DFT results

Q: What does r2SCAN meta-GGA give for the nearest metal to an H on metal at an O vacancy holding two H (charge +2) in a-GaZnO (Ga:Zn = 2:1) (remark: such values missed their lab check; a learned potential made the glass; most sites include a lasting rearrangement of the glass)?
A: The mean absolute ⁷¹Ga quadrupolar coupling constant C_Q over 7 sites where that atom is Ga is 17.8 MHz, the smallest magnitude of the ⁷¹Ga quadrupole coupling constant C_Q over 7 sites where the metal is Ga is 9.9 MHz, the highest gallium-71 quadrupolar coupling magnitude C_Q across 7 sites where the atom is gallium is 24.8 MHz, the std. dev. (1σ) of abs(C_Q) for ⁷¹Ga over 7 sites where the atom is Ga is 6.4 MHz, the average absolute C_Q of ⁷¹Ga, 4 sites with 3 O and 1 H neighbours is 19.3 MHz and the average absolute C_Q of ⁷¹Ga, 3 sites with 4 O and 1 H neighbours is 15.8 MHz.